DFT results

TaN [No. 187], brittle cleavage along a (10-10) sheet of Si solutes occupying Ta lattice sites, WC prototype, Si coverage 2.95 nm⁻², i.e. 1 Si per 4 primitive in-plane cells, charge-neutral supercell, cut through an interplanar gap of 1.70 Å, one face N-terminated and the other Ta-terminated | r2SCAN meta-GGA (remark: not checked against measurements; r2SCAN probably overstates the clean faces' magnetism) | change in work of separation per Si solute atom vs. the undoped crystal, without surface relaxation -3.67 eV | maximum traction under rigid separation 44.7 GPa | peak traction change Δσ_max/σ_max,0 relative to the pure crystal -28.9 %